Pb<sub>2</sub>CdSn<sub>3</sub>S<sub>6</sub> in C2/m by PET-OMAD-S (machine-learned potential) → shear modulus (VRH average) 20.47 GPa, aggregate Young's modulus Y (VRH) 53.94 GPa, Poisson's ratio ν<sub>H</sub> in the Hill approximation 0.318, polycrystalline P-wave velocity 3.504 km/s, S-wave velocity of the polycrystalline material 1.812 km/s, elastic Debye temperature θ<sub>D</sub> 209.8 K
LaHg<sub>2</sub>Tl in Fm-3m by PET-MAD-S 1.6 (machine-learned potential) → shear modulus (VRH average) 9.41 GPa, aggregate Young's modulus Y (VRH) 26.60 GPa, C<sub>11</sub> 55.37 GPa, C<sub>12</sub> 48.57 GPa, C<sub>44</sub> 18.06 GPa, Poisson's ratio ν<sub>H</sub> in the Hill approximation 0.413